Calculated properties

* Co₂In₃AgCu₄ (space group Amm2): r2SCAN (remark: doubtful: the cell and its end members may not have kept one structure) energy of mixing from CoAg2Cu2 and CoIn2Cu2 in the I4/mmm structure -27.30 meV/atom
* CoInAgCu2 (space group Cmcm): PBEsol (remark: doubtful: the cell and its end members may not have kept one structure) energy of mixing from CoAg2Cu2 and CoIn2Cu2 in the I4/mmm structure -49.76 meV/atom
* Co₂InAg₃Cu₄ (space group Amm2): r2SCAN (remark: doubtful: the cell and its end members may not have kept one structure) energy of mixing from CoAg2Cu2 and CoIn2Cu2 in the I4/mmm structure -34.02 meV/atom